DFT results

## MgAl2O4 spinel (Fd-3m), Fe substituting for Al, 1 in 16
PBEsol+SOC results
total spin moment per cell: 4.992 Bohr magnetons
largest single-site spin moment (m_max): 4.004 Bohr magnetons
magnitude of the largest atomic orbital magnetic moment: 0.021 Bohr magnetons